Simulation summary

1. Al₃Sc (Pm3̄m), freestanding 3.07 nm thick membrane with (111) surface orientation, made, 13 atomic layers, with 3.5 O atoms/nm² adsorbed in an ordered layer on the top face, 300 K, current along [10-1], by projection on atomic spheres: r2SCAN fraction of the ballistic conductance carried by surface states (more than 75% of their weight within 5 Å of the surface) 5 %